Relaxed structures from a DFT study of the reaction SiH2Cl2* → SiH2Cl* + Cl* on Ru/Si-terminated CsCl-type RuSi(110) precovered with 6.2 CO per nm²

They can include metastable forms and reference structures, such as a clean host or a free molecule. Learned potentials proposed many of the starting structures, and made any amorphous part.

A slab (C6O6Ru32Si32), relaxed in rev-vdW-DF2 with the first 32 atoms held:
76
Lattice="10.1525 0 0 -3.3842 9.5719 0 0 0 22.5" pbc="T T F"
Ru 0.846 1.196 6
Si 3.384 1.196 6
Ru 5.922 1.196 6
Si 8.46 1.196 6
Si 0 3.59 6
Ru 2.538 3.59 6
Si 5.076 3.59 6
Ru 7.614 3.59 6
Ru -0.846 5.982 6
Si 1.692 5.982 6
Ru 4.23 5.982 6
Si 6.768 5.982 6
Si -1.692 8.375 6
Ru 0.846 8.375 6
Si 3.384 8.375 6
Ru 5.922 8.375 6
Si 0 0 8.072
Ru 2.538 0 8.072
Si 5.076 0 8.072
Ru 7.614 0 8.072
Ru -0.846 2.393 8.072
Si 1.692 2.393 8.072
Ru 4.23 2.393 8.072
Si 6.768 2.393 8.072
Si -1.692 4.786 8.072
Ru 0.846 4.786 8.072
Si 3.384 4.786 8.072
Ru 5.922 4.786 8.072
Ru -2.538 7.179 8.072
Si 0 7.179 8.072
Ru 2.538 7.179 8.072
Si 5.076 7.179 8.072
Ru 2.585 3.556 10.117
Ru 4.304 5.931 10.135
Ru -0.921 6.032 10.135
Si 1.692 5.983 10.133
Ru 0.798 8.408 10.117
Ru 0.841 1.198 10.175
Si 3.383 1.196 10.158
Ru 5.926 1.194 10.175
Si 8.46 1.196 10.163
Si 0.025 3.619 10.159
Si 5.082 3.583 10.167
Ru 7.644 3.571 10.167
Si 6.768 5.982 10.158
Si 3.359 8.346 10.159
Si -1.699 8.38 10.167
Ru 5.892 8.393 10.167
Ru 0.837 4.843 12.074
Ru 2.549 7.124 12.074
Si 6.806 2.395 12.2
Si 1.706 2.478 12.197
Si -1.649 4.794 12.199
Si 5.033 7.17 12.2
Si 1.677 9.488 12.197
Si 6.73 9.569 12.199
Ru 7.55 0.018 12.348
Ru -0.781 2.377 12.348
Ru 4.187 2.417 12.304
Ru 5.986 4.735 12.315
Si 3.333 4.787 12.312
Si 0.054 7.179 12.313
Ru 7.546 7.224 12.315
Ru -0.808 9.541 12.304
C 2.3 0.181 14.18
C 4.453 2.208 14.182
C -0.785 2.541 14.236
C 5.82 4.84 14.21
C -2.429 7.112 14.209
C 4.169 9.424 14.236
O 2.114 0.325 15.309
O 4.629 2.065 15.313
O -0.779 2.643 15.386
O 5.703 4.909 15.356
O -2.303 7.037 15.353
O 4.163 9.321 15.386
